Task: estimate the DFT-PBEsol result for an isolated sheet of Ge4Te3Se.
Answer: ionisation energy 4.37 eV

Q: What does rev-vdW-DF2 give for the (010) surface of Pt2GeSi (Pmc21) (18.1 Å film)?
A: The DOS within ~0.2 eV of EF is 0.412 states/eV per atom.